## α-Ge, Ta at an interstitial site
r²SCAN results
remark: this charge state isn't settled
distance between Ta and its nearest neighbor Ge in the +2 charge state: 2.49 Å